Simulation summary

crystal & symmetry & case & method & remark & result \\
\hline
Y$_3$Zn$_2$Ga & P-3m1 & +2.4% biaxial strain in (0001), no Poisson relaxation & SevenNet-0 (machine-learned potential) & - & strain energy 10.85 meV atom⁻¹; average in-plane stress (tensile positive) 2.974 GPa \\
VPd$_7$ & I4/mmm & +2% equibiaxial strain in (110) & DFT (r2SCAN) & - & strain energy 11.84 meV atom⁻¹; average in-plane stress (tensile positive) 6.237 GPa \\
GaAs$_5$Se$_6$Te$_3$ & P3m1 & +1.5% equibiaxial strain in (0001) & rev-vdW-DF2 & - & strain energy 3.009 meV atom⁻¹; average in-plane stress (tensile positive) 1.322 GPa \\
LaAuO$_2$ & Pnnm & +1.5% equibiaxial strain in (010) & optB88-vdW & - & strain energy 3.920 meV atom⁻¹; average in-plane stress (tensile positive) 2.290 GPa \\
ordered Mg$_{0.5}$Zn$_{0.5}$Ge$_{0.5}$Si$_{0.5}$As$_2$ & I-4 & uniaxial strain ∥ [110]: +2.4%, transverse dimensions constant & MACE-MPA-0 (machine-learned potential) & - & strain energy 4.291 meV atom⁻¹; stress along the uniaxial loading direction (positive for tension) 2.346 GPa \\
LaF$_3$ & P6$_3$/mmc & -1% [0001] uniaxial strain & MACE-MPA-0 (machine-learned potential) & - & strain energy 0.972 meV atom⁻¹; stress along the uniaxial loading direction (positive for tension) -2.246 GPa \\
Ca$_2$RuCoSn$_4$ & Amm2 & +1.5% equibiaxial strain in (001) & hybrid DFT (HSE06) & - & strain energy 5.054 meV atom⁻¹; average in-plane stress (tensile positive) 2.513 GPa \\
CaCd$_2$P$_2$ & P-3m1 & -2% equibiaxial strain in (0001) & DFT (LDA) & - & strain energy 8.879 meV atom⁻¹; average in-plane stress (tensile positive) -3.468 GPa \\
ZnSnGePAs & P1 & +1% equibiaxial strain in (001) & DFT (LDA) & - & strain energy 1.805 meV atom⁻¹; average in-plane stress (tensile positive) 1.350 GPa \\
SnSSe & P6$_3$mc & +2% equibiaxial strain in (0001) & PET-OMat-S+D3(BJ) (machine-learned potential) & - & strain energy 7.759 meV atom⁻¹; average in-plane stress (tensile positive) 2.460 GPa \\
AgBC$_4$PN$_3$ & R3m & +2.4% [11-20] uniaxial strain & DFT-PBEsol & - & strain energy 0.427 meV atom⁻¹; stress along the uniaxial loading direction (positive for tension) 0.311 GPa \\
LaSO & Cmce & -2.4% equibiaxial strain in (010) & PBEsol+D3(BJ) & - & strain energy 12.19 meV atom⁻¹; average in-plane stress (tensile positive) -4.529 GPa \\
ordered MnSn$_{0.5}$Ge$_{0.5}$ & I4mm & +2% equibiaxial strain in (001) & MACE-MPA-0 (machine-learned potential) & - & strain energy 1.991 meV atom⁻¹; average in-plane stress (tensile positive) 0.948 GPa \\
Ti$_2$Si$_5$C$_7$ & R3m & -2.25% equibiaxial strain in (0001) & MACE-MPA-0 (machine-learned potential) & - & strain energy 15.77 meV atom⁻¹; average in-plane stress (tensile positive) -10.07 GPa \\
C$_8$O$_4$Te$_2$ & Pnnm & +3% biaxial strain in (001), no Poisson relaxation & r2SCAN+D3(BJ) & - & strain energy 2.080 meV atom⁻¹; average in-plane stress (tensile positive) 0.619 GPa \\
VPd$_3$ & Fmmm & -1% equibiaxial strain in (001) & MEAM (force field) & - & strain energy 1.117 meV atom⁻¹; average in-plane stress (tensile positive) -1.235 GPa \\
La$_2$PbI$_2$ & R-3m & -1% equibiaxial strain in (001) & vdW-DF3-opt1 & - & strain energy 1.382 meV atom⁻¹; average in-plane stress (tensile positive) -0.550 GPa \\
KBa$_2$BiO$_5$ & Immm & -1.5% biaxial strain in (010), no Poisson relaxation & SG4 & - & strain energy 6.088 meV atom⁻¹; average in-plane stress (tensile positive) -3.293 GPa \\
Y4Rh3Pt & P4/mmm & +2% biaxial strain in the (110) plane & PET-MAD-S 1.6 (machine-learned potential) & - & strain energy 7.566 meV atom⁻¹; average in-plane stress (tensile positive) 3.001 GPa \\
CaSn$_4$Se$_5$ & R-3m & +2.4% [0001]/[11-20] shear strain & PET-OMAD-S (machine-learned potential) & - & strain energy 2.105 meV atom⁻¹; σ$_{shear}$ 1.067 GPa \\
MoFe4Au & F-43m & +2% biaxial strain in the (001) plane, other dimensions held & MACE-MPA-0 (machine-learned potential) & - & strain energy 12.41 meV atom⁻¹; average in-plane stress (tensile positive) 7.314 GPa \\
MnFe4 & C2/m & +3.6% biaxial strain in the (001) plane & MACE-MPA-0 (machine-learned potential) & - & strain energy 27.52 meV atom⁻¹; average in-plane stress (tensile positive) 10.28 GPa \\
CoGaGe & P4/nmm & -1.2% biaxial strain in the (001) plane & DFT (LDA) & doubtful & strain energy 3.118 meV atom⁻¹; average in-plane stress (tensile positive) -3.524 GPa \\
K$_2$SnAs$_2$ & Ibam & uniaxial strain ∥ [010]: +1.6%, transverse dimensions constant & DFT (r2SCAN) & - & strain energy 0.901 meV atom⁻¹; stress along the uniaxial loading direction (positive for tension) 0.556 GPa \\
Cu$_3$AgZn$_2$Si$_2$Te$_8$ & C2 & +1% equibiaxial strain in (010) & PET-OMAD-S (machine-learned potential) & - & strain energy 0.984 meV atom⁻¹; average in-plane stress (tensile positive) 0.583 GPa \\
BaAs$_2$O$_6$ & C2/c & -0.75% [001] uniaxial strain & SevenNet-0+D3(BJ) (machine-learned potential) & - & strain energy 0.282 meV atom⁻¹; stress along the uniaxial loading direction (positive for tension) -0.834 GPa \\
Mg$_6$Si$_2$NF & Fm-3m & -0.8% equibiaxial strain in (111) & PET-MAD-S 1.6 (machine-learned potential) & - & strain energy 0.992 meV atom⁻¹; average in-plane stress (tensile positive) -1.317 GPa \\
ordered Sn$_{0.5}$Si$_{0.125}$Ge$_{0.375}$ & R3m & +1.5% [0001] uniaxial strain & MACE-MPA-0 (machine-learned potential) & - & strain energy 1.268 meV atom⁻¹; stress along the uniaxial loading direction (positive for tension) 0.942 GPa \\
HfFeBC & P4/nmm & +3% equibiaxial strain in (001) & PET-OMat-S (machine-learned potential) & not the ground state & strain energy 26.67 meV atom⁻¹; average in-plane stress (tensile positive) 12.71 GPa \\
Al$_2$B$_4$As$_3$PSb$_2$ & Cm & uniaxial strain ∥ [010]: +3%, transverse dimensions constant & PET-OMat-S (machine-learned potential) & - & strain energy 8.136 meV atom⁻¹; stress along the uniaxial loading direction (positive for tension) 4.684 GPa \\
Ba2LaRuO6 & R-3, no. 148 & +3% uniaxial strain along [0001], other dimensions held & MACE-MPA-0+D3(BJ) (machine-learned potential) & - & strain energy 6.907 meV atom⁻¹; stress along the uniaxial loading direction (positive for tension) 4.432 GPa \\
In$_6$WO$_{12}$ & R-3 & +2.4% biaxial strain in (10-10), no Poisson relaxation & DFT (r2SCAN) & doubtful: two programs disagree under PBEsol & strain energy 15.75 meV atom⁻¹ \\